Simulation summary

Crystal  Symmetry  System  Functional  Remark  Result
supported 3-atom Co cluster on hydroxylated m-HfO<sub>2</sub>(-111) bearing 2.3 terminal and 2.3 bridging OH groups per square nanometre  -  unreacted with the surface  r2SCAN+rVV10  this method missed its lab check; rests on an intact structure that is metastable against reacting with the surface  energy of the heaped or upright form less the flat-lying form 0.73 eV
amorphous indium zinc oxide with an atomic In:Zn ratio of 1:1  -  O atom (bonded to 4 In; 3.90 Å from the defect) at an O vacancy holding two H (charge +2; as one H on metal and a hydroxyl; the missing O was bonded to 3 In and 1 Zn; nearest metals Zn at 1.8 Å, In at 2.2 Å, In at 2.3 Å, In at 2.8 Å and In at 3.0 Å)  LAK on r2SCAN geometries  such values missed their lab check; a learned potential made the glass; the sign means little, as η is near 1  quadrupole coupling C_Q of ¹⁷O 1.57 MHz
LaCl<sub>3</sub> (10-10)  -  reaction LaH2* + Cl* → La vacancy + LaH2Cl(g) at a top La atom (originally bonded to 8 Cl), 1.96 nm² cell  RPBE//r2SCAN+rVV10  not checked against measurements  desorption energy of the etch product 3.45 eV
amorphous In-Zn oxide (In:Zn = 1:5)  -  O atom (bonded to 4 Zn at 1.94 to 2.03 Å), defect-free, quenched sample 4  HSE06 on r2SCAN geometries  such values missed their lab check; a learned potential made the glass  quadrupole coupling C_Q of ¹⁷O -2.17 MHz
aqueous reaction SiF<sub>3</sub>-NHSiH<sub>3</sub> + F⁻ (Si–N cleavage, SiN_x cluster model)  -  4 further explicit waters, etchant at 1 mol/L, an alternative to the lowest path found, associative path  LC-ωPBE-D3(BJ)/SMD//B3LYP-D4  this method missed its lab check; ωB97M-V's Si-N barriers are far below those from measured etch rates  Gibbs energy barrier at 25 °C (largest rise from the reactants or any minimum reached first) 42.2 kJ/mol
elementary step cyclo[C(CH<sub>3</sub>)(SiCl)CHCHCHCH]* → C5H4Me* + SiCl* on the silicon-terminated PtSi(011) surface (cell with b < a < c)  -  -  harmonic transition-state theory on rev-vdW-DF2  this method missed its lab check on barriers; the surface itself rearranges  log10 of the forward rate constant in s⁻¹ (200 °C) 8.0; log10 of the forward rate constant in s⁻¹ (300 °C) 9.0; log10 of the forward rate constant in s⁻¹ (400 °C) 9.7
amorphous In-Ga oxide (In:Ga = 1:5)  -  O atom (bonded to 1 In and 2 Ga at 1.81 to 2.12 Å), defect-free, quenched sample 8  HSE06 on r2SCAN geometries  such values missed their lab check; a learned potential made the glass  quadrupole coupling C_Q of ¹⁷O 5.62 MHz
gas-phase formation of Hf(CH<sub>3</sub>O)<sub>3</sub>(HCOO) and CH<sub>3</sub>OH from Hf(CH<sub>3</sub>O)<sub>4</sub> and HCOOH by protonolysis  -  -  ωB97X-D3(BJ)  -  Hf-O distance (reacting bond in the first reactant) 1.93 Å; Hf-O Mayer bond order (reacting bond in the first reactant) 0.98; Hirshfeld charge on the Hf in the first reactant 0.88 e; H-O distance (reacting bond in the second reactant) 0.97 Å; H-O Mayer bond order (reacting bond in the second reactant) 0.95
SiH<sub>3</sub> on the Si-terminated (110) surface of Mo<sub>3</sub>Si precovered with 7.4 Br/nm²  -  1.35 nm² cell  r2SCAN+rVV10//rev-vdW-DF2  the same calculation in rev-vdW-DF2 missed its lab check on clean surfaces; the layer rearranges into a higher form than its reference, and a lower one may exist; an adsorbed state may be short-lived  formation energy (against SiH4(g) and H2(g)) 0.25 eV; change in adsorption energy from the clean surface (positive if weaker) 1.57 eV
α-In<sub>2</sub>Se<sub>3</sub>-type monolayer of GaInSe<sub>3</sub> (Se-Ga-Se-In-Se from the bottom)  -  relaxed from a polar start, fourfold metal below and sixfold above  PBEsol with spin-orbit coupling  not checked against measurements  valence band maximum relative to the vacuum above (at Γ) -6.039 eV; conduction band minimum relative to the vacuum above (at Γ) -5.708 eV
GaN(10-10), with one NH2 on each top Ga and one H on each top N  -  band of the N-H stretch of hydrogen-bonded NH bonded to Ga and Hf (one mode per cell) at the reacting site after the step N-H* + HfCl4 → N-HfCl3* + HCl, 1.0 nm² cell  DFT-PBEsol  the product may have lower forms  harmonic wavenumber 3078 cm-1
Si vacancy near the interface of pseudomorphic Si<sub>0.5</sub>Ge<sub>0.5</sub> on Si(001)  -  7.5 Å into the Si from interface 1, at a site bonded to 4 Si  DFT-HSE06  one site in one model; this method missed its lab check  transition level above valence band of Si0.5Ge0.5 (0/-1) 0.23 eV; transition level below conduction band of Si0.5Ge0.5 (0/-1) 0.51 eV; transition level above valence band of Si (0/-1) 0.74 eV; transition level below conduction band of Si (0/-1) 0.38 eV; transition level above valence band of Si0.5Ge0.5 (-1/-2) 0.36 eV; transition level below conduction band of Si0.5Ge0.5 (-1/-2) 0.37 eV
(000-1) face of 4H-SiC with one hydrogen atom bonded to every surface carbon atom  -  etch step (*Si)3CH + NF2(g) → (*Si)3C• + NHF2(g) (NF2• taking H), 0.98 nm² cell  HSE06-D3(BJ)//r2SCAN+rVV10  this method missed its lab check on barriers; on the hexagonally stacked one of this polytype's two terraces; semilocal DFT tends to lower or remove radicals' barriers; the product is barely a minimum  reverse barrier (from the adsorbed products) 0.07 eV
CN adsorbed on the Ir (100) facet  -  -  rev-vdW-DF2  -  net Bader charge on the adsorbate -0.70 e; work function change on adsorption (one adsorbate per 1.19 nm²) 0.07 eV; highest harmonic wavenumber of the adsorbate 1286 cm-1
titanium-doped GeO<sub>2</sub> in the rutile (P42/mnm) structure (Ti on 4.17% of Ge sites, 1.5×10²¹ Ti atoms per cm³)  -  periodic array of neutral dopants, at the undoped r2SCAN lattice, no spin-orbit coupling  TASK on r2SCAN geometries  not checked against measurements  mean energy of the lowest Ti d level in the conduction band (above the valence band edge) 3.73 eV; bottom of the lowest Ti d level in the conduction band (above the valence band edge) 3.61 eV; top of the lowest Ti d level in the conduction band (above the valence band edge) 3.84 eV; filling of the lowest Ti d level in the conduction band 0.0 %; share on Ti of the lowest Ti d level in the conduction band 86 %
NbN  P-6m2, No. 187  Ir dissolved, rich limits set by the pure elements or spontaneous vacancies, ignoring other compounds  DFT-r2SCAN  this method missed its lab check  equilibrium activation energy of diffusion by Nb vacancies, from its most stable site (Nb-rich) 5.55 eV; equilibrium activation energy of diffusion by N vacancies, from its most stable site (Nb-rich) 6.59 eV; equilibrium activation energy of diffusion by Nb vacancies, from its most stable site (N-rich) 2.89 eV; equilibrium activation energy of diffusion by N vacancies, from its most stable site (N-rich) 14.56 eV
NiAl  Pm-3m, No. 221  randomly distributed substitutional V on Al sites, 11.8 per 100 lattice sites, or 24% of the Al sites, begun with parallel moments, atoms at rest, averaged over directions  LDA + Kubo-Greenwood on PBEsol geometries  -  residual resistivity of one spin channel alone (spin parallel to the starting moments) 250 μΩ cm; residual resistivity of one spin channel alone (spin antiparallel to the starting moments) 230 μΩ cm
(0001) surface of α-Al<sub>2</sub>O<sub>3</sub>, hydroxylated with 15.3 bridging OH per nm²  -  reaction O-Al(OMe)2* + H2O → O-Al(OH)(OMe)* + MeOH (co-reactant's ligand exchange; following O-H* + Al(OMe)3 → O-Al(OMe)2* + MeOH; the grafted Al is bonded to one O and two OH of the surface), 1.37 nm² cell  rev-vdW-DF2//r2SCAN+rVV10  not checked against measurements  adsorption energy before reaction (negative if bound) -0.68 eV; reaction energy (from the separated reactants to the separated products) 0.07 eV; reaction energy (from the separated reactants to the separated products, at the best site found) -0.03 eV; reaction energy (from the separated reactants to the adsorbed products, before desorption) -0.37 eV; desorption energy of the gaseous product 0.44 eV
hydroxylated monoclinic ZrO2(-111), with 4.5 bridging OH per nm²  -  band of the Hf-O stretch of O bonded to Hf and three Zr (mixed with the Zr-O stretch of O bonded to Hf and three Zr; Hf-O stretch of OH bonded to Hf and two Zr; one mode per cell) at the reacting site after the step O-HfCl3* + H2O → O-HfCl2(OH)* + HCl (earlier: HfCl4 binds at O-H and loses Cl as HCl), 1.3 nm² cell  DFT-PBEsol  not checked against measurements; the product may have lower forms; less sure, as it couples to atoms that were held  infrared intensity (per cell, field normal to the surface) 1.8 km/mol
hexagonal La2O3  P-3m1  C on La's site, charge +1, at a 4-fold site of O, 4-fold site of O and a 4-fold site of O, C1 symmetry  RPBE at r2SCAN's lattice  the structure may be metastable in r2SCAN  mean distance from C to 3 O neighbours (for the defect's C) 1.312 Å
orthorhombic Hf<sub>0.5</sub>Zr<sub>0.5</sub>O<sub>2</sub> (space group Pbca, antipolar)  -  clamped to the polar phase's (101) plane at -3% biaxial strain, in its own lowest orientation, one quasi-random Hf16Zr16O64 cell  DFT-PBEsol  not checked against measurements  computed band gap 3.97 eV
CH2CH2I adsorbed on Mo(110) precovered with 10.7 F per nm²  -  1.12 nm² cell  RPBE//rev-vdW-DF2  the same calculation in rev-vdW-DF2 missed its lab check on clean surfaces; the layer rearranges into a higher form than its reference, and a lower one may exist; an adsorbed state may be short-lived; the layer has a lower arrangement that the search missed  formation energy (against CH4(g), HI(g) and H2(g)) 2.16 eV
AlN  -  aluminum-site scandium paired with nitrogen-site carbon, charge 0, spin 1/2, about C3v symmetry, nucleus: Al with 4 N at 1.90 to 1.91 Å, 2.84 Å from the atom with the most spin  r2SCAN on HSE06 geometries  the isotropic part lacks core polarization  isotropic ²⁷Al hyperfine coupling a 1.17 MHz; axial ²⁷Al hyperfine coupling b (A∥ = a + 2b) 0.29 MHz
solid Bi(iPr)3  -  molecular crystal, space group Pc, 2 formula units per primitive cell  PBE0-D4//rev-vdW-DF2  the same calculation in rev-vdW-DF2 missed its lab check on differences between like compounds; melting and decomposition are ignored; this method overstates metal-organics' vapor pressures, on average over tenfold; the crystal's vibrations may need more k-points  log10 of the vapor pressure in Pa (-25 °C) 1.1; log10 of the vapor pressure in Pa (25 °C) 3.6; log10 of the vapor pressure in Pa (75 °C) 5.4; sublimation temperature at a vapor pressure of 1 Torr 267 K